Formula	System	Theory	Remark	Forward-switching intrinsic Ec, from the steepest gradient of the energy–polarization path [MV/cm]	Intrinsic coercive field from the maximum slope of the switching path, backward [MV/cm]
polar orthorhombic ZrO2 with Ti substituting for 12.5% of the cations	(111) thin film, in-plane biaxial strain 0%, one Zr28Ti4O64 quasirandom supercell, homogeneous ferroelectric switching along the Pbcm path in which O²⁻ penetrates the cation planes	DFT (LDA)	the same calculation in r2SCAN+rVV10 missed its lab check; real films switch at far lower fields	13.0	13.4
Sr-doped polar orthorhombic Hf0.25Zr0.75O2 (Pca2₁) with Sr on 3.12% of cation sites and charge-compensating vacancies on 1.56% of O sites	0 GPa, one Zr24Hf7SrO63 quasirandom supercell, spatially uniform +P to −P switching, cross-plane oxygen motion through Pbcm	r²SCAN+rVV10	this method missed its lab check; real films switch at far lower fields	15.1	15.3